Computed values

Crystal & Symmetry & Case & Method & Remark & Result \\
\hline
C$_{6}$Nb$_{5}$ & P6$_{3}$/mcm & in the Nb$_{5}$N$_{6}$ lattice & rev-vdW-DF2 & - & density of states within about 0.4 eV of the Fermi energy 0.390 states/eV per atom \\
AlAs$_{6}$BGa$_{4}$ & Cm & - & HSE06@PBE & - & computed minimum direct band gap 0.745 eV \\
β-GaS & P6$_{3}$/mmc & +1.5% (0001) biaxial strain & PET-OMAD-S+D3(BJ) (machine-learned potential) & - & frequency of the lowest Γ-point optical mode (negative values denote imaginary frequencies) 27.22 cm^-1 \\
Mo$_{3}$Te$_{8}$W & Imm2 & at 6 gigapascals & rev-vdW-DF2 & doubtful: two programs disagree under rev-vdW-DF2 & harmonic average of the effective mass of holes over crystal directions 0.733 mₑ \\